DFT results

GaAl2P2Sb [I-4m2] (-2.4% uniaxial strain along [001]) was studied in DFT-PBEsol, where its energy difference ΔE with respect to the unstrained lattice equals 3.101 meV atom⁻¹ and its uniaxial stress σ (positive in tension) equals -1.695 GPa.
Within mBEEF, SrSnTe2 [R-3m] is found to have a reciprocal of the direction-averaged inverse hole effective mass of 0.371 m_0.